At the G0W0@ωB97X-D3(BJ)//ωB97X-D3(BJ) level, gaseous AlF3(PMe3) (name: trifluoro(trimethylphosphine)aluminium) (remark: not checked against measurements) shows a binding energy of occupied level 14 (counted from the highest, with levels of like energy grouped) of 23.7 eV, a binding energy of occupied level 15 (counted from the highest, with levels of like energy grouped) of 25.6 eV and a binding energy of occupied level 16 (counted from the highest, with levels of like energy grouped) of 35.1 eV.

At the RPBE level, the RuAl(110)/O-terminated α-quartz SiO2(0001) coincidence interface with Mo substituted on Ru sites (solute coverage 1 atom per 1.26 nm², 10:6 coincidence cell, 0° rotation, SiO2 strained 1.1% and -1%) (remark: not checked against measurements; an idealized interface, with no sites tried inside the SiO2; the partner has distorted; the host has moments that may be an artifact; the interface was relaxed in a higher electronic state) shows a segregation energy from a substitutional site in bulk RuAl (negative if bound) (most stable site) of -2.02 eV.

According to PBEsol on r²SCAN geometries, an excess Sn atom in non-crystalline HfO2 (charge q = +2, average of all cells) (remark: not checked against measurements; a learned potential made the glass; a lower path may be missing; the glass settles at the lowest site, which raises the barrier) has a barrier to migrate 10 Å from its lowest site of 3.65 eV.

At the HSE06 hybrid DFT level, the Y(Zr)–N(O) pair in monoclinic zirconium(IV) oxide (charge +3, spin 1/2, on the O site with 3 Zr at a mean 2.09 Å, about C1 symmetry, nucleus: Zr with 7 O at 2.02 to 2.31 Å and 1 N at 2.62 Å, 2.62 Å from the atom with the most spin) (remark: the isotropic part is numerically unsure by about 3 MHz; the isotropic part lacks core polarization) shows an isotropic ⁹¹Zr hyperfine coupling a of -9.90 MHz.

At the HSE06 hybrid DFT level, F at an interstitial site in amorphous Ga-Zn oxide (Ga:Zn = 2:1 at. ratio) (mean over 6 sites with 1 Ga + 1 Zn around the defect's anion) (remark: a learned potential made the glass; not checked against measurements; a lower hop is often missed; one hop doesn't show how mobile it is) shows a lowest single-hop barrier (charge -1, F moves to another place) of 0.70 eV.

At the TASK on r²SCAN+rVV10 geometries level, γ-InSe (R3m) with Ge on 3.12% of the In sites (5.3×10²⁰ cm⁻³) (bulk layered crystal, periodic array of neutral dopants, site beside 3 Se and 1 In (in its layer's upper half, along z), at the undoped r2SCAN+rVV10 lattice, site symmetry 3m, no spin-orbit coupling) (remark: not checked against measurements; another form is close in energy, and other methods may prefer it) shows a computed mean energy of the majority-spin impurity band in the gap (above the valence band edge) of 1.05 eV, a computed bottom of the majority-spin impurity band in the gap (above the valence band edge) of 0.92 eV, a computed top of the majority-spin impurity band in the gap (above the valence band edge) of 1.09 eV, a filling of the majority-spin impurity band in the gap of 100 %, a share on Ge of the majority-spin impurity band in the gap of 23 % and a share on Ge's neighbors of the majority-spin impurity band in the gap of 48 %.

At the GGA-PBEsol level, polar o-HfO2 co-doped on the cation sublattice with Sr (6.25%) and W (6.25%) (stress-free, Hf28Sr2W2O64 SQS supercell, one configuration) (remark: not checked against measurements) shows a mean optical permittivity of 5.25.

According to r2SCAN meta-GGA, an O atom (bonded to 1 In, 1 Ga and 2 Zn; 3.12 Å from the defect) at an O vacancy (charge 0; the missing O was bonded to 1 In and 2 Ga; nearest metals Ga at 1.6 Å, Ga at 1.8 Å, In at 2.5 Å, Ga at 3.0 Å and Zn at 3.2 Å) in amorphous 1:3:2 indium-gallium-zinc oxide (remark: not checked against measurements; a learned potential made the glass; with the core hole its sign may differ) has an initial-state O 1s binding-energy shift (relative to its element's mean in the defect-free film) of -0.24 eV and an initial-state O 1s binding-energy shift (relative to the same atom without the defect) of -0.18 eV.

At the LAK on r²SCAN geometries level, an O atom (bonded to 2 In, 1 Ga and 1 Zn; 3.88 Å from the defect) at interstitial H (charge -1; as H on metal; nearest metals In at 1.8 Å, Ga at 1.9 Å, Ga at 2.7 Å, Ga at 3.2 Å and In at 3.2 Å) in amorphous 2:1:1 indium-gallium-zinc oxide (remark: such values missed their lab check; a learned potential made the glass; the structure isn't a minimum in HSE06; usually not the lowest form at this charge; includes a lasting rearrangement of the glass) shows a quadrupole coupling C_Q of ¹⁷O of 2.26 MHz.

At the PBE0-D3(BJ)//ωB97X-D3(BJ) level, gaseous SbMe2(OSiMe3) (name: dimethyl(trimethylsiloxo)antimony) (remark: not checked against measurements; the ion is at best metastable) shows an adiabatic electron affinity of 0.00 eV and an anion vertical detachment energy of 1.23 eV.

At the RPBE//rev-vdW-DF2 level, SiHCl3* → SiCl3* + H* on Si-terminated IrSi(011) (b < a < c) with 19.1 Ir nm⁻² preadsorbed (simulation cell of 1.57 nm² in the surface plane) (remark: it binds differently on the clean surface; further bonds break past the saddle) shows an energy of the transition state less that on the clean surface, both relative to the gas of 0.08 eV.

At the GGA-PBEsol level, the band of the antisymmetric Hf-Cl stretch of Cl bonded to Hf (mixed with the skeletal bend at Ga bonded to four N; one mode per cell) at the reacting site after the step N-H* + HfCl4 → N-HfCl3* + HCl on GaN(10-10), with one NH2 on each top Ga and one H on each top N (1.0 nm² cell) (remark: not checked against measurements; the product may have lower forms; less sure, as it couples to atoms that were held) shows an infrared intensity (per cell, field normal to the surface) of 0.0 km/mol.

According to r²SCAN+rVV10, a C atom (bonded to 3 H and C; one of 6 alike) of intact adsorbed Ga(iPr)3 on α-cristobalite SiO2 (101) with silanol number αOH = 4.9 nm⁻² (single silanols) (adsorbate coverage of 0.61 per nm²) has a shortest bond length C-H of 1.09 Å, a longest bond length C-H of 1.10 Å, a bond length C-C of 1.53 Å and a height above the adsorbate-free surface's top heavy atom of 1.3 Å.

At the r2SCAN meta-GGA level, the H(i)–V(S) pair in molybdenite (moly disulfide) (P6_3/mmc) (2H polytype, at the measured lattice, charge +1, C3v symmetry, local vibrational mode: the 2nd highest of 2, 2-fold degenerate) shows a share of the mode's kinetic energy (on the defect's H) of 0.99.

According to r²SCAN molecular dynamics, the recoil ejection of Si2HCl3 from the surface of (100) silicon substrate, originally bare with buckled dimers in a p(2×2) pattern, that has taken up 6.8 × 10¹⁴ HCl/cm² (one run with Si2HCl3 recoiling as a unit at an initial 23.22 eV along the outward normal, bound to the surface by 2 Si–Si bonds, its Si starting 3.16 Å below the uppermost atom, 1.18 nm² supercell at 0 K) has a force pulling the Si2HCl3 back (at 75.73 fs) of 0.22 eV/Å, a force pulling the Si2HCl3 back (at 87.21 fs) of 0.11 eV/Å and a force pulling the Si2HCl3 back (at 101.1 fs) of -0.55 eV/Å.

According to PBEsol ΔSCF on r²SCAN+rVV10 geometries, a surface Al atom (bonded to 4 O, and to O of the adsorbate; 1.6 Å below the adsorbate-free surface's top heavy atom) beside intact adsorbed acetic acid on hydroxylated α-Al2O3(0001) (5.1 terminal OH/nm², 5.1 bridging OH/nm²) (adsorbate coverage of 0.73 per nm²) (remark: its calibration, in a metal, may not carry over; a bond of the surface opens) has a core-level Al 2p3/2 binding energy (from the vacuum level of the adsorbate-free surface, calibrated to one measured line) of 80.20 eV.

According to TASK on r²SCAN geometries, MgZnO2 (Pmc21) with 6.25% of the Zn sites occupied by Zr (1.3×10²¹ cm⁻³) (ordered-alloy model without spin-orbit coupling, periodic arrangement of neutral dopant atoms, undoped bulk r2SCAN cell dimensions) (remark: not checked against measurements; one dopant per cell can't show mixed charge states) has a number of free carriers per dopant in the host's bands of 0.00.

According to r2SCAN meta-GGA, Mg substituting for Si at the coincidence interface of tetragonal WSi2(110) with Ti-terminated TiN(111) (one solute atom per 0.71 nm², matched at 4:9 surface cells, rotated by 0.2°, TiN strained by 1.2% and 0.4%) (remark: this method missed its lab check; an idealized interface, with no sites tried inside the TiN; the conductor would break within itself first) has a Rice-Wang change in the work of separation per solute atom (negative if embrittling) (solute on the TiN fracture surface) of -0.19 eV and a change in the work of separation per area (solute on the TiN fracture surface) of -0.04 J/m².

According to r2SCAN meta-GGA, an In atom (bonded to 6 O; 3.27 Å from the defect) at an O vacancy (charge +2; the missing O was bonded to 4 In; nearest metals In at 2.0 Å, In at 2.5 Å, In at 2.9 Å, In at 3.0 Å and Zn at 3.2 Å) in amorphous indium zinc oxide with an atomic In:Zn ratio of 5:1 (remark: not checked against measurements; a learned potential made the glass; includes a lasting rearrangement of the glass; without the cell's charged background, about 0.2 eV higher per unit of positive charge; with the core hole its sign may differ) has an initial-state In 1s binding-energy shift (relative to its element's mean in the defect-free film) of -0.61 eV and an initial-state In 1s binding-energy shift (relative to the same atom without the defect) of 0.07 eV.

At the HSE06 hybrid DFT level, the V(O)–N(O) pair in zircon-type ZrSiO4 (charge 0, spin 1/2, about Cs symmetry, nucleus: O with 1 Si at 1.63 Å and 2 Zr at 2.13 to 2.26 Å, 1.63 Å from the atom with the most spin, mean of 2 alike) (remark: this charge is never the stable one) shows an isotropic ¹⁷O hyperfine coupling a of -24.0 MHz, an axial ¹⁷O hyperfine coupling b (A∥ = a + 2b) of -6.66 MHz, a quadrupole coupling eQVzz/h of ¹⁷O of -2.86 MHz, a field-gradient asymmetry η of 0.79, a net spin on the atom (in its Voronoi cell) of 0.042 electrons and a net s spin on the atom (in its PAW sphere) of 0.003 electrons.

At the DD-PBE0 on HSE06 geometries level, the N(O)–Al(Ti) pair in anatase titanium(IV) oxide (charge +1, spin 1/2, about Cs symmetry, nucleus: Ti with 5 O at 1.87 to 2.02 Å and 1 N at 1.95 Å, 1.95 Å from the atom with the most spin) shows an isotropic ⁴⁷Ti hyperfine coupling a of 4.79 MHz, an axial ⁴⁷Ti hyperfine coupling b (A∥ = a + 2b) of 0.73 MHz, a quadrupole coupling eQVzz/h of ⁴⁷Ti of 31.8 MHz and a net spin on the atom (in its Voronoi cell) of 0.013 electrons.

At the PBE0-D3(BJ)//ωB97X-D3(BJ) level, the gas-phase dissociation CrCp(CO)2(NO) → CrCp(CO)2 + NO (remark: not checked against measurements; the double hybrid and the other functionals disagree) shows a bond dissociation energy at 0 K of 2.45 eV.

At the rev-vdW-DF2 level, the reaction Co(acac)3(g) + 2 SiH3N(CH3)2(g) → CoSi2(s) + 9/5 CH2CCCCH2(g) + 2 CH3NCH2(g) + 6 CO(g) + 109/10 H2(g) (acac: acetylacetonate) (remark: this method missed its lab check, putting depositions too far uphill) shows an electronic reaction energy of 18.19 eV, a reaction free energy with each gas at 1 bar (200 °C) of 3.58 eV, a reaction free energy with each gas at 1 bar (300 °C) of 1.08 eV and a reaction free energy with each gas at 1 bar (400 °C) of -1.44 eV.

At the ωB97M-V//ωB97X-D3(BJ) level, gaseous Ru(acac)2I (acac: acetylacetonate) shows a ground-state spin multiplicity of 2.

According to optB88-vdW//rev-vdW-DF2, the reaction HCOOH* → COOH* + H* on Ir(111) precovered with 1.9 (MeCp) per nm² (1.61 nm² cell) (remark: the same calculation in rev-vdW-DF2 missed its lab check on clean surfaces' barriers; the clean surface's cell may differ in width) has an energy of the transition state less that on the clean surface, both relative to the gas of -0.21 eV.

According to r²SCAN+rVV10 on rev-vdW-DF2 geometries, an ordered monolayer of the sulfonic acid C6H6O3S (R-SO3H → RSO3* + H*, R = phenyl, H* on a surface anion) on clean wurtzite ZnO(10-10) (remark: not checked against measurements; a small difference, which magnifies errors) has a reaction energy per added molecule (on going from 2.39 to 2.98 per nm², negative if favourable) of -2.9 eV and a reaction energy per added molecule (on going from 2.98 to 3.98 per nm², negative if favourable) of -2.2 eV.

According to r2SCAN meta-GGA, Ga(N) in Nb4N3 (I4/mmm) (most stable of the symmetry-inequivalent sites) (remark: not checked against measurements) has a solution energy (against bulk Ga and N2) of 6.37 eV.

According to RPBE//rev-vdW-DF2, the conversion of adsorbed H2O to adsorbed OH plus adsorbed hydrogen on Ru(0001) covered beforehand by 1.3 DMBD per nm² (1.59 nm² cell, dmbd: 2,3-dimethylbutadiene) has an activation barrier from the adsorbed reactant of 0.75 eV and a reverse activation barrier from the separately adsorbed products of 1.04 eV.

According to r²SCAN+rVV10, the reaction Ga(CH3)3(g) → Ga(CH3)2* + CH3* (dissociative adsorption; Ga(CH3)2 goes to the Sb atom and CH3 to the Al atom) at two bonded surface atoms (bare Al and bare Sb) on clean AlSb(110) surface (1.61 nm² slab cell) has a zero-point correction to the reaction energy (from the separated reactants to the product) of 0.04 eV.

According to RPBE, a single Fe adatom on Ni(100) has a distance to the nearest Ni atom (at the easiest hop's saddle) of 2.21 Å, a height above the clean surface's outermost atom (at the easiest hop's saddle) of 1.70 Å, a Bader charge (at the easiest hop's saddle) of 0.34 e and a magnitude of its Hirshfeld spin moment (at the easiest hop's saddle) of 3.41 μB.

At the GGA-PBEsol level, a perfect crystal of fluorite NiSi2 (pulled normal to (111) at 0 K with the lateral lattice held and no shear, in its smallest cell, which allows no slip) (remark: not checked against measurements) shows an ideal tensile strength (the highest normal stress) of 31.0 GPa.

At the r²SCAN+rVV10 level, a Pca2_1 Hf0.5Zr0.5O2 (101) slab in vacuum (8 cation layers) (unpassivated surfaces, -3% equibiaxial strain, polar direction c, Hf and Zr ordered in alternate layers) (remark: not checked against measurements; includes the effect of the field from its faces' net charge; it may have no barrier to the lower form; only metastable) shows an excess energy per surface area (mean of both faces, relative to the equally strained crystal) of 2.266 J/m², an energy relative to the bulk monoclinic (P21/c) phase without strain of 730.3 meV per cation and an energy above the lowest structure found for this film of 46 meV per cation.